PBEsol run on CuZrSi₂ (P4/nmm), neutral Vac_Si center (4-fold site), 32-site supercell (remark: doubtful) finished: electronic density of states near the Fermi level (within about 0.4 eV) = 0.415 states/eV per atom
PBEsol run on Sb₂MnFeO₆ (R3) (remark: not the ground state; doubtful) finished: electronic density of states near the Fermi level (within about 0.4 eV) = 0.372 states/eV per atom, degree of spin polarisation around E_F = -87.30 %
PBEsol run on AlCuNi (P3m1) finished: electronic density of states near the Fermi level (within about 0.4 eV) = 0.578 states/eV per atom
revPBE run on BiSnSr₂P₂ (P4mm) finished: electronic density of states near the Fermi level (within about 0.4 eV) = 0.297 states/eV per atom
LDA run on MoVS2Se2 (P-6m2) finished: electronic density of states near the Fermi level (within about 0.4 eV) = 0.459 states/eV per atom, maximum local spin moment = 0.008 μ_B
LAK run on Zr3Ta4C7 (C2/m), P substituting for C (next to 6 Ta), 7.14% P finished: electronic density of states near the Fermi level (within about 0.4 eV) = 0.269 states/eV per atom
LDA run on Ti₂SnNbSr₄O₁₂ (I4/mmm) (remark: doubtful) finished: electronic density of states near the Fermi level (within about 0.4 eV) = 0.179 states/eV per atom
LDA run on LaAl2 (I41/amd) finished: electronic density of states near the Fermi level (within about 0.4 eV) = 0.588 states/eV per atom
PBEsol run on AuAl (P21/m), (010) surface, 8.7 Å film finished: electronic density of states near the Fermi level (within about 0.4 eV) = 0.332 states/eV per atom
PBEsol run on Nb₂CSn MAX phase (P6₃/mmc), neutral C_Sn center, 32-site supercell finished: electronic density of states near the Fermi level (within about 0.4 eV) = 0.469 states/eV per atom
WC run on AlB2-type MoB₂, neutral Vac_Mo center, 24-site supercell finished: electronic density of states near the Fermi level (within about 0.4 eV) = 0.459 states/eV per atom
optB88-vdW run on SnNbBa₂O₆ (P4/mmm) (remark: doubtful) finished: electronic density of states near the Fermi level (within about 0.4 eV) = 0.149 states/eV per atom